Mn$_{3}$Ge [P6$_{3}$/mmc] | PBE | theoretical density: 8.12 g/cm^3 | signed distance to the hull of all other phases (positive above): 14 meV/atom | crystal binding energy relative to isolated atoms: 3.94 eV/atom | DOS at E$_{F}$: 0.68 per eV per atom
Tl$_{2}$HfCl$_{6}$ [Fm$\bar{3}$m] | HSEsol | computed energy gap: 5.0 eV
Li$_{6}$Mg$_{3}$Bi$_{4}$ [R3m] | HSE06 | computed minimum direct band gap: 0.55 eV
Tl3TaSe4 [I-43m] | PBE | cell volume per atom: 33 Å^3/atom
Rb$_{2}$TcOF$_{4}$ [P4/mmm] | r2SCAN | largest site-resolved magnetic moment: 1.45 Bohr magnetons | magnetization: 0.00 T | E(lowest non-FM order) − E(FM): -432 meV per magnetic atom
MnIr$_{2}$Ga$_{4}$ [R$\bar{3}$m] | r2SCAN | largest site-resolved magnetic moment: 3.63 Bohr magnetons | magnetization: 0.38 T | abs((N_↑ − N_↓)/(N_↑ + N_↓)) at E$_{F}$: 28 % | E(lowest non-FM order) − E(FM): 7 meV per magnetic atom
CuHgO$_{2}$ [I4$_{1}$/a], double counting: following, kelvin: 600 | PBEsol+DMFT at 600 K, paramagnetic | largest screened local moment along one axis from paramagnetic DMFT: 0.8 Bohr magnetons | largest unscreened (instantaneous) local moment along one axis within DMFT: 0.93 Bohr magnetons
SrCaFe4As4 [Cmmm] | r2SCAN | cell volume per atom: 19 Å^3/atom
BeP$_{2}$N$_{4}$ [I$\bar{4}$2d] | PBE | magnetic moment per atom: 0.0 μB/atom
CaMn$_{2}$F$_{6}$ [I4/mmm] | r2SCAN+U | theoretical density: 4.01 g/cm^3 | signed distance to the hull of all other phases (positive above): 29 meV/atom
Ra$_{2}$BiPaO$_{6}$ [C2/m] | r2SCAN | E$_{form}$: -2.9 eV/atom
MnNi$_{6}$GeTe [Amm2] | r2SCAN+rVV10 | theoretical density: 8.44 g/cm^3 | signed distance to the hull of all other phases (positive above): 48 meV/atom | crystal binding energy relative to isolated atoms: 4.60 eV/atom | DOS at E$_{F}$: 0.54 per eV per atom